Simulation summary

Task: estimate the PBEsol result for the GaV3C(110) surface [Cmcm] (8.5 Å thin film).
Answer: γ_surf 3.13 J m-2